Relaxed structures from a DFT study of atomic H adsorbed on Al-terminated RuAl(100) precovered with 1.9 chd per nm²

They can include metastable forms and reference structures, such as a clean host or a free molecule. Learned potentials proposed many of the starting structures, and made any amorphous part.

A slab (Al72C18H25Ru54), relaxed in rev-vdW-DF2 with the first 72 atoms held:
169
Lattice="12.6974 0 0 0 12.6974 0 0 0 25" pbc="T T F"
Al 0 0 6
Al 4.233 0 6
Al 8.465 0 6
Al 2.116 2.116 6
Al 6.349 2.116 6
Al 10.581 2.116 6
Al 0 4.233 6
Al 4.233 4.233 6
Al 8.465 4.233 6
Al 2.116 6.349 6
Al 6.349 6.349 6
Al 10.581 6.349 6
Al 0 8.465 6
Al 4.233 8.465 6
Al 8.465 8.465 6
Al 2.116 10.581 6
Al 6.349 10.581 6
Al 10.581 10.581 6
Ru 2.116 0 7.496
Ru 6.349 0 7.496
Ru 10.581 0 7.496
Ru 0 2.116 7.496
Ru 4.233 2.116 7.496
Ru 8.465 2.116 7.496
Ru 2.116 4.233 7.496
Ru 6.349 4.233 7.496
Ru 10.581 4.233 7.496
Ru 0 6.349 7.496
Ru 4.233 6.349 7.496
Ru 8.465 6.349 7.496
Ru 2.116 8.465 7.496
Ru 6.349 8.465 7.496
Ru 10.581 8.465 7.496
Ru 0 10.581 7.496
Ru 4.233 10.581 7.496
Ru 8.465 10.581 7.496
Al 0 0 8.993
Al 4.233 0 8.993
Al 8.465 0 8.993
Al 2.116 2.116 8.993
Al 6.349 2.116 8.993
Al 10.581 2.116 8.993
Al 0 4.233 8.993
Al 4.233 4.233 8.993
Al 8.465 4.233 8.993
Al 2.116 6.349 8.993
Al 6.349 6.349 8.993
Al 10.581 6.349 8.993
Al 0 8.465 8.993
Al 4.233 8.465 8.993
Al 8.465 8.465 8.993
Al 2.116 10.581 8.993
Al 6.349 10.581 8.993
Al 10.581 10.581 8.993
Ru 2.116 0 10.489
Ru 6.349 0 10.489
Ru 10.581 0 10.489
Ru 0 2.116 10.489
Ru 4.233 2.116 10.489
Ru 8.465 2.116 10.489
Ru 2.116 4.233 10.489
Ru 6.349 4.233 10.489
Ru 10.581 4.233 10.489
Ru 0 6.349 10.489
Ru 4.233 6.349 10.489
Ru 8.465 6.349 10.489
Ru 2.116 8.465 10.489
Ru 6.349 8.465 10.489
Ru 10.581 8.465 10.489
Ru 0 10.581 10.489
Ru 4.233 10.581 10.489
Ru 8.465 10.581 10.489
Al 10.565 10.582 11.941
Al 0.005 0.009 11.97
Al 8.462 0.004 11.962
Al 2.099 2.119 11.953
Al 6.363 2.118 11.976
Al 10.584 2.118 11.958
Al 0.012 4.231 11.976
Al 4.237 4.236 11.96
Al 8.457 4.228 11.956
Al 6.342 6.347 11.964
Al 10.588 6.345 11.956
Al 2.123 6.351 11.969
Al 12.695 8.45 11.966
Al 4.218 8.472 11.97
Al 8.478 8.463 11.952
Al 2.148 10.582 11.973
Al 6.317 10.594 11.986
Al 4.236 12.677 11.991
Ru 4.246 2.134 13.448
Ru 12.689 10.575 13.443
Ru 2.108 -0.001 13.508
Ru 10.61 0.005 13.52
Ru 8.457 2.119 13.521
Ru 2.152 4.236 13.53
Ru 10.587 4.231 13.514
Ru 6.325 4.276 13.545
Ru 8.44 6.358 13.49
Ru 2.084 8.476 13.518
Ru 6.36 8.461 13.461
Ru 10.591 8.457 13.513
Ru 8.436 10.566 13.489
Ru 12.689 2.074 13.565
Ru 4.275 6.273 13.556
Ru 0.006 6.381 13.563
Ru 6.338 12.683 13.555
Ru 4.237 10.63 13.683
Al 2.135 2.106 14.73
Al 8.446 4.252 14.744
Al 4.234 8.394 14.693
Al 10.568 10.581 14.701
Al 8.47 12.678 14.744
Al 6.331 2.137 14.84
Al 10.565 2.11 14.784
Al 0.028 4.227 14.752
Al 2.146 6.365 14.775
Al 10.555 6.357 14.752
Al 8.462 8.457 14.838
Al 2.03 10.6 14.848
Al 4.222 0.157 14.986
Al 6.371 6.444 15.042
Al 12.673 8.546 14.995
Al 6.396 10.497 14.996
Al 0.014 12.592 15.027
Al 4.251 4.135 15.057
H 4.19 10.72 15.346
H 4.465 8.966 16.633
H 10.744 9.998 16.65
H 2.352 1.61 16.715
C 0.304 12.079 17.033
C 4.348 0.718 17.056
C 5.788 2.772 17.105
C 4.605 3.675 17.063
C 6.723 6.935 17.051
C 7.893 7.856 17.109
C 0.027 9.123 17.062
C 6.429 9.893 17.055
C 1.481 11.163 17.087
C 5.641 1.401 17.165
C 7.725 9.226 17.183
C 1.317 9.791 17.178
H 6.534 0.784 17.314
H 6.785 3.193 17.278
H 8.894 7.45 17.301
H 2.203 9.167 17.335
H 8.605 9.854 17.349
H 2.478 11.571 17.283
H 0.577 0.343 17.5
C 3.156 1.585 17.504
H 4.883 4.648 17.505
H 7.008 5.97 17.512
C 5.236 9.011 17.452
C 11.526 9.994 17.462
H 0.035 8.151 17.582
H 6.432 10.852 17.599
H 4.388 12.456 17.599
H 4.658 6.955 17.804
C 11.85 11.449 17.843
H 10.932 12.058 17.762
C 3.483 3.033 17.902
H 2.559 3.636 17.857
C 5.574 7.569 17.865
H 2.625 1.092 18.337
H 4.662 9.498 18.261
H 10.972 9.514 18.289
H 5.869 7.587 18.932
H 12.135 11.455 18.913
H 3.801 3.025 18.963

A slab (Al72C18H25Ru54), relaxed in rev-vdW-DF2 with the first 72 atoms held:
169
Lattice="12.6974 0 0 0 12.6974 0 0 0 25" pbc="T T F"
Al 0 0 6
Al 4.233 0 6
Al 8.465 0 6
Al 2.116 2.116 6
Al 6.349 2.116 6
Al 10.581 2.116 6
Al 0 4.233 6
Al 4.233 4.233 6
Al 8.465 4.233 6
Al 2.116 6.349 6
Al 6.349 6.349 6
Al 10.581 6.349 6
Al 0 8.465 6
Al 4.233 8.465 6
Al 8.465 8.465 6
Al 2.116 10.581 6
Al 6.349 10.581 6
Al 10.581 10.581 6
Ru 2.116 0 7.496
Ru 6.349 0 7.496
Ru 10.581 0 7.496
Ru 0 2.116 7.496
Ru 4.233 2.116 7.496
Ru 8.465 2.116 7.496
Ru 2.116 4.233 7.496
Ru 6.349 4.233 7.496
Ru 10.581 4.233 7.496
Ru 0 6.349 7.496
Ru 4.233 6.349 7.496
Ru 8.465 6.349 7.496
Ru 2.116 8.465 7.496
Ru 6.349 8.465 7.496
Ru 10.581 8.465 7.496
Ru 0 10.581 7.496
Ru 4.233 10.581 7.496
Ru 8.465 10.581 7.496
Al 0 0 8.993
Al 4.233 0 8.993
Al 8.465 0 8.993
Al 2.116 2.116 8.993
Al 6.349 2.116 8.993
Al 10.581 2.116 8.993
Al 0 4.233 8.993
Al 4.233 4.233 8.993
Al 8.465 4.233 8.993
Al 2.116 6.349 8.993
Al 6.349 6.349 8.993
Al 10.581 6.349 8.993
Al 0 8.465 8.993
Al 4.233 8.465 8.993
Al 8.465 8.465 8.993
Al 2.116 10.581 8.993
Al 6.349 10.581 8.993
Al 10.581 10.581 8.993
Ru 2.116 0 10.489
Ru 6.349 0 10.489
Ru 10.581 0 10.489
Ru 0 2.116 10.489
Ru 4.233 2.116 10.489
Ru 8.465 2.116 10.489
Ru 2.116 4.233 10.489
Ru 6.349 4.233 10.489
Ru 10.581 4.233 10.489
Ru 0 6.349 10.489
Ru 4.233 6.349 10.489
Ru 8.465 6.349 10.489
Ru 2.116 8.465 10.489
Ru 6.349 8.465 10.489
Ru 10.581 8.465 10.489
Ru 0 10.581 10.489
Ru 4.233 10.581 10.489
Ru 8.465 10.581 10.489
Al 10.568 10.581 11.94
Al 0.007 0.009 11.971
Al 8.462 0.008 11.959
Al 2.099 2.117 11.953
Al 6.363 2.116 11.977
Al 10.584 2.12 11.958
Al 0.009 4.231 11.975
Al 4.238 4.23 11.956
Al 8.457 4.233 11.96
Al 6.347 6.345 11.964
Al 10.585 6.345 11.959
Al 2.118 6.351 11.964
Al 4.219 8.474 11.968
Al 8.48 8.46 11.953
Al 12.693 8.451 11.966
Al 2.151 10.583 11.976
Al 6.314 10.593 11.988
Al 4.236 12.674 11.995
Ru 4.245 2.131 13.449
Ru 12.691 10.576 13.444
Ru 10.611 0.007 13.517
Ru 8.456 2.121 13.523
Ru 2.15 4.235 13.524
Ru 10.585 4.234 13.517
Ru 6.324 4.27 13.546
Ru 4.267 6.271 13.533
Ru 8.439 6.364 13.51
Ru 2.084 8.477 13.514
Ru 6.362 8.461 13.46
Ru 10.592 8.458 13.518
Ru 8.437 10.571 13.474
Ru 2.112 12.695 13.51
Ru 12.689 2.074 13.565
Ru 0.004 6.382 13.563
Ru 6.339 12.68 13.555
Ru 4.243 10.625 13.714
Al 2.135 2.106 14.729
Al 4.233 8.388 14.684
Al 10.566 10.585 14.698
Al 8.472 12.678 14.739
Al 6.329 2.131 14.842
Al 10.565 2.112 14.784
Al 0.027 4.227 14.752
Al 8.444 4.253 14.75
Al 2.145 6.364 14.766
Al 10.558 6.36 14.762
Al 8.461 8.48 14.844
Al 2.031 10.6 14.851
Al 4.228 0.156 14.996
Al 4.243 4.14 15.047
Al 6.353 6.435 15.005
Al 12.68 8.547 14.998
Al 6.409 10.494 15.026
Al 0.015 12.594 15.028
H 4.199 10.659 15.38
H 10.787 10.007 16.647
H 2.344 1.584 16.711
H 4.432 7.927 16.655
C 6.682 10.028 17.037
C 0.314 12.089 17.037
C 4.356 0.734 17.056
C 5.762 2.813 17.116
C 4.567 3.694 17.062
C 6.428 7.064 17.067
C 0.064 9.129 17.061
C 7.863 9.12 17.11
C 1.499 11.184 17.085
C 5.64 1.439 17.166
C 7.712 7.749 17.191
C 1.35 9.81 17.169
H 6.541 0.837 17.325
H 6.753 3.251 17.284
H 2.245 9.196 17.321
H 8.851 9.541 17.312
H 2.493 11.601 17.269
H 8.604 7.137 17.363
H 0.581 0.357 17.501
C 3.148 1.581 17.5
H 4.818 4.674 17.505
C 5.221 7.93 17.462
C 11.56 9.994 17.466
H 6.954 10.995 17.503
H 6.448 6.107 17.615
H 0.083 8.161 17.586
H 4.415 12.478 17.609
H 2.511 3.625 17.824
C 5.532 9.388 17.845
H 4.609 9.989 17.767
H 10.949 12.048 17.785
C 3.444 3.038 17.889
C 11.873 11.447 17.856
H 2.627 1.084 18.337
H 4.669 7.447 18.29
H 11.005 9.505 18.287
H 5.814 9.396 18.915
H 12.169 11.45 18.923
H 3.747 3.046 18.954

A slab (Al72C18H25Ru54), relaxed in rev-vdW-DF2 with the first 72 atoms held:
169
Lattice="12.6974 0 0 0 12.6974 0 0 0 25" pbc="T T F"
Al 0 0 6
Al 4.233 0 6
Al 8.465 0 6
Al 2.116 2.116 6
Al 6.349 2.116 6
Al 10.581 2.116 6
Al 0 4.233 6
Al 4.233 4.233 6
Al 8.465 4.233 6
Al 2.116 6.349 6
Al 6.349 6.349 6
Al 10.581 6.349 6
Al 0 8.465 6
Al 4.233 8.465 6
Al 8.465 8.465 6
Al 2.116 10.581 6
Al 6.349 10.581 6
Al 10.581 10.581 6
Ru 2.116 0 7.496
Ru 6.349 0 7.496
Ru 10.581 0 7.496
Ru 0 2.116 7.496
Ru 4.233 2.116 7.496
Ru 8.465 2.116 7.496
Ru 2.116 4.233 7.496
Ru 6.349 4.233 7.496
Ru 10.581 4.233 7.496
Ru 0 6.349 7.496
Ru 4.233 6.349 7.496
Ru 8.465 6.349 7.496
Ru 2.116 8.465 7.496
Ru 6.349 8.465 7.496
Ru 10.581 8.465 7.496
Ru 0 10.581 7.496
Ru 4.233 10.581 7.496
Ru 8.465 10.581 7.496
Al 0 0 8.993
Al 4.233 0 8.993
Al 8.465 0 8.993
Al 2.116 2.116 8.993
Al 6.349 2.116 8.993
Al 10.581 2.116 8.993
Al 0 4.233 8.993
Al 4.233 4.233 8.993
Al 8.465 4.233 8.993
Al 2.116 6.349 8.993
Al 6.349 6.349 8.993
Al 10.581 6.349 8.993
Al 0 8.465 8.993
Al 4.233 8.465 8.993
Al 8.465 8.465 8.993
Al 2.116 10.581 8.993
Al 6.349 10.581 8.993
Al 10.581 10.581 8.993
Ru 2.116 0 10.489
Ru 6.349 0 10.489
Ru 10.581 0 10.489
Ru 0 2.116 10.489
Ru 4.233 2.116 10.489
Ru 8.465 2.116 10.489
Ru 2.116 4.233 10.489
Ru 6.349 4.233 10.489
Ru 10.581 4.233 10.489
Ru 0 6.349 10.489
Ru 4.233 6.349 10.489
Ru 8.465 6.349 10.489
Ru 2.116 8.465 10.489
Ru 6.349 8.465 10.489
Ru 10.581 8.465 10.489
Ru 0 10.581 10.489
Ru 4.233 10.581 10.489
Ru 8.465 10.581 10.489
Al 2.106 6.351 11.944
Al 8.485 0.004 11.959
Al 12.687 0 11.96
Al 2.13 2.11 11.955
Al 6.342 2.127 11.97
Al 10.58 2.114 11.973
Al 4.244 4.228 11.961
Al 8.461 4.235 11.968
Al 12.695 4.227 11.956
Al 6.371 6.343 11.984
Al 10.572 6.338 11.967
Al 0.019 8.466 11.957
Al 4.23 8.484 11.984
Al 8.447 8.464 11.955
Al 2.132 10.578 11.965
Al 6.334 10.578 11.988
Al 10.572 10.591 11.965
Al 4.227 12.689 11.966
Ru 2.115 0 13.518
Ru 6.367 0.014 13.461
Ru 0.007 2.112 13.517
Ru 8.44 2.107 13.499
Ru 2.146 4.223 13.498
Ru 4.245 6.337 13.452
Ru 8.485 6.346 13.534
Ru 12.665 6.356 13.492
Ru 2.126 8.458 13.534
Ru 6.325 8.485 13.528
Ru 10.591 8.462 13.453
Ru 8.476 10.603 13.506
Ru 12.65 10.568 13.502
Ru 4.266 2.182 13.565
Ru 6.323 4.2 13.558
Ru 10.587 4.271 13.559
Ru 10.573 12.655 13.582
Ru 4.261 10.533 13.674
Al 4.266 0.065 14.711
Al 10.56 2.119 14.739
Al 0.031 4.252 14.75
Al 2.106 6.342 14.703
Al 8.457 8.479 14.704
Al 2.037 10.568 14.739
Al 2.137 2.123 14.771
Al 8.446 4.223 14.762
Al 6.348 6.354 14.839
Al 12.687 8.448 14.845
Al 12.695 12.679 14.778
Al 8.442 0.008 14.864
Al 6.359 2.051 15.038
Al 4.235 4.335 15.021
Al 10.58 6.446 15.029
Al 4.233 8.306 15.03
Al 10.555 10.473 15.005
Al 6.43 10.67 14.994
H 4.279 10.449 15.332
H 4.465 12.163 16.629
H 2.31 5.839 16.679
H 8.674 8.943 16.704
C 10.945 6.883 17.036
C 4.569 7.895 17.04
C 6.479 11.327 17.038
C 7.851 0.738 17.136
C 6.654 1.604 17.067
C 4.295 4.943 17.077
C 5.75 6.987 17.105
C 12.121 7.793 17.09
C 10.667 9.838 17.07
C 5.59 5.617 17.192
C 11.962 9.164 17.169
C 7.749 12.059 17.163
H 8.838 1.186 17.298
H 0.422 7.378 17.263
H 6.746 7.405 17.29
H 0.154 9.784 17.329
H 8.659 11.479 17.331
H 6.476 4.996 17.358
C 5.249 12.158 17.439
H 6.884 2.583 17.526
C 3.098 5.818 17.486
H 11.228 5.903 17.464
H 4.845 8.871 17.48
C 9.476 8.959 17.497
H 4.311 3.984 17.62
H 6.533 10.386 17.611
H 10.699 10.791 17.625
H 4.572 1.494 17.759
H 8.9 6.892 17.824
H 2.523 7.884 17.83
C 5.513 0.921 17.851
C 3.437 7.266 17.879
C 9.815 7.507 17.878
H 4.698 11.647 18.249
H 2.544 5.335 18.31
H 8.94 9.432 18.338
H 5.779 0.924 18.925
H 3.75 7.258 18.94
H 10.127 7.507 18.94

A slab (Al72C18H25Ru54), relaxed in rev-vdW-DF2 with the first 72 atoms held:
169
Lattice="12.6974 0 0 0 12.6974 0 0 0 25" pbc="T T F"
Al 0 0 6
Al 4.233 0 6
Al 8.465 0 6
Al 2.116 2.116 6
Al 6.349 2.116 6
Al 10.581 2.116 6
Al 0 4.233 6
Al 4.233 4.233 6
Al 8.465 4.233 6
Al 2.116 6.349 6
Al 6.349 6.349 6
Al 10.581 6.349 6
Al 0 8.465 6
Al 4.233 8.465 6
Al 8.465 8.465 6
Al 2.116 10.581 6
Al 6.349 10.581 6
Al 10.581 10.581 6
Ru 2.116 0 7.496
Ru 6.349 0 7.496
Ru 10.581 0 7.496
Ru 0 2.116 7.496
Ru 4.233 2.116 7.496
Ru 8.465 2.116 7.496
Ru 2.116 4.233 7.496
Ru 6.349 4.233 7.496
Ru 10.581 4.233 7.496
Ru 0 6.349 7.496
Ru 4.233 6.349 7.496
Ru 8.465 6.349 7.496
Ru 2.116 8.465 7.496
Ru 6.349 8.465 7.496
Ru 10.581 8.465 7.496
Ru 0 10.581 7.496
Ru 4.233 10.581 7.496
Ru 8.465 10.581 7.496
Al 0 0 8.993
Al 4.233 0 8.993
Al 8.465 0 8.993
Al 2.116 2.116 8.993
Al 6.349 2.116 8.993
Al 10.581 2.116 8.993
Al 0 4.233 8.993
Al 4.233 4.233 8.993
Al 8.465 4.233 8.993
Al 2.116 6.349 8.993
Al 6.349 6.349 8.993
Al 10.581 6.349 8.993
Al 0 8.465 8.993
Al 4.233 8.465 8.993
Al 8.465 8.465 8.993
Al 2.116 10.581 8.993
Al 6.349 10.581 8.993
Al 10.581 10.581 8.993
Ru 2.116 0 10.489
Ru 6.349 0 10.489
Ru 10.581 0 10.489
Ru 0 2.116 10.489
Ru 4.233 2.116 10.489
Ru 8.465 2.116 10.489
Ru 2.116 4.233 10.489
Ru 6.349 4.233 10.489
Ru 10.581 4.233 10.489
Ru 0 6.349 10.489
Ru 4.233 6.349 10.489
Ru 8.465 6.349 10.489
Ru 2.116 8.465 10.489
Ru 6.349 8.465 10.489
Ru 10.581 8.465 10.489
Ru 0 10.581 10.489
Ru 4.233 10.581 10.489
Ru 8.465 10.581 10.489
Al 4.25 8.464 11.949
Al 4.233 0.001 11.957
Al 8.453 -0.001 11.983
Al 2.103 2.119 11.975
Al 6.358 2.105 11.962
Al 10.578 2.123 11.97
Al 4.227 4.232 11.959
Al 8.472 4.23 11.968
Al 12.689 4.228 11.971
Al 2.125 6.335 11.968
Al 10.595 6.348 11.967
Al 6.331 6.353 11.964
Al 8.482 8.478 11.975
Al 12.675 8.466 11.965
Al 2.111 10.591 11.977
Al 6.356 10.583 11.983
Al 10.571 10.579 11.984
Al 0.015 12.694 11.958
Ru 2.11 8.461 13.447
Ru 10.57 0.003 13.456
Ru 4.226 2.111 13.505
Ru 12.661 2.116 13.533
Ru 8.491 2.158 13.54
Ru 6.373 4.24 13.497
Ru 4.221 6.344 13.526
Ru 0.034 6.359 13.498
Ru 8.456 6.353 13.451
Ru 6.392 8.479 13.501
Ru 4.231 10.584 13.497
Ru 12.693 10.56 13.521
Ru 6.363 12.669 13.525
Ru 10.539 4.181 13.572
Ru 2.111 4.27 13.567
Ru 10.571 8.518 13.559
Ru 8.457 10.552 13.559
Ru 2.123 12.66 13.556
Al 6.367 2.11 14.737
Al 10.586 6.351 14.696
Al 4.252 8.469 14.702
Al 12.677 12.675 14.735
Al 2.092 2.114 14.753
Al 4.26 4.233 14.758
Al 12.667 4.252 14.774
Al 6.36 6.366 14.846
Al 4.256 12.674 14.776
Al 8.484 0.005 14.851
Al 0.014 8.459 14.861
Al 8.443 4.339 15.045
Al 2.134 6.445 15.026
Al 8.478 8.398 15.003
Al 2.122 10.483 14.988
Al 6.343 10.555 15.028
Al 10.57 10.669 15.007
Al 10.562 2.023 15.054
H 4.084 9.042 16.639
H 10.351 6.847 16.661
H 6.303 10.509 16.663
H 12.487 12.171 16.715
C 8.067 4.842 17.038
C 1.854 6.893 17.038
C 2.066 9.858 17.04
C 9.042 0.653 17.101
C 10.221 1.56 17.057
C 6.906 5.785 17.073
C 0.665 7.775 17.114
C 8.401 7.793 17.073
C 10.481 11.299 17.07
C 7.099 7.154 17.172
C 0.79 9.15 17.168
C 9.187 11.978 17.167
H 8.043 1.071 17.272
H 5.901 5.395 17.273
H 12.377 7.339 17.305
H 6.23 7.806 17.321
H 12.585 9.741 17.338
H 8.288 11.365 17.306
C 3.289 9.017 17.439
H 9.945 2.531 17.505
H 7.755 3.884 17.496
H 1.612 5.913 17.49
C 9.575 6.894 17.477
C 11.677 12.165 17.501
H 8.402 8.765 17.59
H 10.443 10.342 17.618
H 2.031 10.816 17.585
H 3.936 6.966 17.732
H 12.281 1.525 17.817
H 10.117 4.828 17.831
C 3.006 7.554 17.826
C 11.357 0.923 17.883
C 9.209 5.455 17.877
H 10.145 7.368 18.296
H 3.833 9.513 18.261
H 12.206 11.687 18.345
H 11.056 0.928 18.948
H 8.894 5.474 18.938
H 2.74 7.541 18.9

A slab (Al72C18H24Ru54), relaxed in rev-vdW-DF2 with the first 72 atoms held:
168
Lattice="12.6974 0 0 0 12.6974 0 0 0 25" pbc="T T F"
Al 0 0 6
Al 4.233 0 6
Al 8.465 0 6
Al 2.116 2.116 6
Al 6.349 2.116 6
Al 10.581 2.116 6
Al 0 4.233 6
Al 4.233 4.233 6
Al 8.465 4.233 6
Al 2.116 6.349 6
Al 6.349 6.349 6
Al 10.581 6.349 6
Al 0 8.465 6
Al 4.233 8.465 6
Al 8.465 8.465 6
Al 2.116 10.581 6
Al 6.349 10.581 6
Al 10.581 10.581 6
Ru 2.116 0 7.496
Ru 6.349 0 7.496
Ru 10.581 0 7.496
Ru 0 2.116 7.496
Ru 4.233 2.116 7.496
Ru 8.465 2.116 7.496
Ru 2.116 4.233 7.496
Ru 6.349 4.233 7.496
Ru 10.581 4.233 7.496
Ru 0 6.349 7.496
Ru 4.233 6.349 7.496
Ru 8.465 6.349 7.496
Ru 2.116 8.465 7.496
Ru 6.349 8.465 7.496
Ru 10.581 8.465 7.496
Ru 0 10.581 7.496
Ru 4.233 10.581 7.496
Ru 8.465 10.581 7.496
Al 0 0 8.993
Al 4.233 0 8.993
Al 8.465 0 8.993
Al 2.116 2.116 8.993
Al 6.349 2.116 8.993
Al 10.581 2.116 8.993
Al 0 4.233 8.993
Al 4.233 4.233 8.993
Al 8.465 4.233 8.993
Al 2.116 6.349 8.993
Al 6.349 6.349 8.993
Al 10.581 6.349 8.993
Al 0 8.465 8.993
Al 4.233 8.465 8.993
Al 8.465 8.465 8.993
Al 2.116 10.581 8.993
Al 6.349 10.581 8.993
Al 10.581 10.581 8.993
Ru 2.116 0 10.489
Ru 6.349 0 10.489
Ru 10.581 0 10.489
Ru 0 2.116 10.489
Ru 4.233 2.116 10.489
Ru 8.465 2.116 10.489
Ru 2.116 4.233 10.489
Ru 6.349 4.233 10.489
Ru 10.581 4.233 10.489
Ru 0 6.349 10.489
Ru 4.233 6.349 10.489
Ru 8.465 6.349 10.489
Ru 2.116 8.465 10.489
Ru 6.349 8.465 10.489
Ru 10.581 8.465 10.489
Ru 0 10.581 10.489
Ru 4.233 10.581 10.489
Ru 8.465 10.581 10.489
Al 10.568 10.582 11.947
Al 0.007 0.007 11.975
Al 8.462 0.001 11.964
Al 2.1 2.117 11.957
Al 6.36 2.118 11.979
Al 10.584 2.117 11.959
Al 0.013 4.231 11.977
Al 4.237 4.239 11.971
Al 8.456 4.228 11.957
Al 2.124 6.348 11.972
Al 6.338 6.346 11.969
Al 10.587 6.346 11.957
Al 4.218 8.464 11.969
Al 8.478 8.464 11.956
Al 12.691 8.452 11.969
Al 2.138 10.58 11.966
Al 6.332 10.592 11.975
Al 4.238 12.693 11.977
Ru 10.611 0.004 13.521
Ru 4.244 2.119 13.458
Ru 8.455 2.118 13.523
Ru 2.153 4.233 13.532
Ru 10.586 4.23 13.512
Ru 6.324 4.275 13.547
Ru 8.438 6.357 13.493
Ru 2.082 8.48 13.51
Ru 6.356 8.468 13.458
Ru 10.589 8.457 13.517
Ru 0.008 10.576 13.457
Ru 8.428 10.565 13.499
Ru 2.121 12.681 13.509
Ru 12.691 2.072 13.567
Ru 4.272 6.296 13.573
Ru 0.004 6.38 13.565
Ru 4.244 10.633 13.564
Ru 6.328 12.672 13.554
Al 2.139 2.097 14.732
Al 8.445 4.252 14.746
Al 4.226 8.466 14.698
Al 10.569 10.581 14.702
Al 8.466 12.676 14.743
Al 6.325 2.128 14.843
Al 10.565 2.11 14.786
Al 0.026 4.225 14.754
Al 2.145 6.367 14.775
Al 10.554 6.356 14.755
Al 8.451 8.46 14.845
Al 2.108 10.592 14.861
Al 4.227 0.088 15.006
Al 6.361 6.452 15.043
Al 12.678 8.551 14.998
Al 6.332 10.505 15.002
Al 0.025 12.586 15.029
Al 4.253 4.138 15.055
H 10.74 9.983 16.642
H 2.353 1.591 16.71
H 4.44 9.019 16.664
C 6.707 6.95 17.046
C 0.299 12.082 17.039
C 4.35 0.712 17.07
C 5.784 2.771 17.106
C 4.602 3.672 17.061
C 7.878 7.873 17.101
C 0.028 9.124 17.063
C 6.415 9.909 17.073
C 1.475 11.168 17.115
C 5.64 1.398 17.17
C 7.707 9.243 17.187
C 1.315 9.797 17.195
H 6.535 0.784 17.321
H 6.782 3.193 17.275
H 8.878 7.467 17.298
H 8.59 9.87 17.349
H 2.469 11.579 17.317
H 2.201 9.176 17.363
H 0.561 0.347 17.512
C 3.154 1.577 17.503
H 4.878 4.644 17.505
H 6.994 5.987 17.51
C 5.222 9.032 17.475
C 11.52 9.99 17.455
H 0.034 8.154 17.585
H 6.424 10.875 17.603
H 4.392 12.455 17.622
H 10.913 12.054 17.73
H 2.548 3.631 17.832
H 4.638 6.969 17.787
C 11.832 11.449 17.831
C 3.473 3.03 17.892
C 5.555 7.58 17.862
H 2.62 1.09 18.337
H 4.668 9.51 18.303
H 10.967 9.511 18.284
H 5.845 7.58 18.93
H 12.098 11.464 18.905
H 3.779 3.031 18.955
